First-principles data

GaSb-I, gallium–antimony divacancy (VGa–VSb), charge 0, atom: Sb with 3 Ga at 2.63 to 2.65 Å, 2.3 Å from the defect; r2SCAN meta-GGA; Bader charge of Sb (ground state) -0.20 e; change in the Bader charge of Sb (from the perfect crystal) 0.11 e
V₂N [P-31m], diffusion of interstitial Sb; r2SCAN meta-GGA; Bader charge of Sb (at the transition state) -0.40 e; magnetic moment of Sb (at the transition state) 0 μB; relaxation volume (at the transition state) 21.7 Å³; shortest Sb-V distance (at the transition state) 2.30 Å; shortest Sb-N distance (at the transition state) 2.63 Å
AuAl2 [Fm-3m], Sb migration by the vacancy mechanism, on Al's site, paired with a vacancy of Al; r2SCAN meta-GGA; Bader charge of Sb (at the transition state) 0.12 e; magnetic moment of Sb (at the transition state) 0 μB; relaxation volume (at the transition state) 8.9 Å³; shortest Sb-Au distance (at the transition state) 2.61 Å; shortest Sb-Al distance (at the transition state) 3.03 Å
NbN [P-6m2], diffusion of interstitial Sb; r2SCAN meta-GGA; Bader charge of Sb (in the lowest state) -0.64 e; magnetic moment of Sb (in the lowest state) 0 μB; relaxation volume (in the lowest state) 33.2 Å³; shortest Sb-Nb distance (in the lowest state) 2.46 Å; shortest Sb-N distance (in the lowest state) 2.95 Å